Calculated properties

amorphous GaO1.09N0.27 on an InP substrate / DFT (r2SCAN) (remark: a learned potential made the glass; this method failed its lab check) / insulator density 5.069 g/cm³ / insulator's optical permittivity 3.848
amorphous Si0.6La0.4O1.8 on a 4H-SiC substrate / DFT (r2SCAN) (remark: a learned potential made the glass) / insulator density 4.076 g/cm³ / insulator's optical permittivity 2.962
amorphous Ge0.7Ti0.3O2 on a 4H-SiC substrate / DFT (r2SCAN) (remark: a learned potential made the glass) / insulator density 3.345 g/cm³ / insulator's optical permittivity 2.861
amorphous Ba0.6Si0.4O1.4 on a 4H-SiC substrate / DFT (r2SCAN) (remark: a learned potential made the glass) / insulator density 4.398 g/cm³ / insulator's optical permittivity 2.859